DFT results

Compound & Space group & System & Method & Result \\
\hline
orthorhombic AsGa3PSb & Imm2 & neutral P_Sb center, 30-atom supercell, elemental reference states & DFT-PBEsol & energy of formation -0.7 eV \\
NiZnSn2 & P-3m1 & (10-10) surface, 11.0 Å film & DFT (LDA) & average DOS within approximately ±0.2 eV of the Fermi level 0.428 states/eV per atom \\
rhombohedral NiPdSi4 & R-3m & neutral C_i center, 24-atom host supercell & DFT-PBEsol & largest displacement of a host atom 0.524 Å \\
rhombohedral ordered TiPtGe0.5Si0.5 & R3m & neutral Ti_Pt center (next to 1 Ge, 3 Si and 4 Ti), 24-atom host supercell & DFT-PBEsol & mean outward relaxation of the nearest neighbours around the defect 0.008 Å; largest displacement of a host atom 0.029 Å \\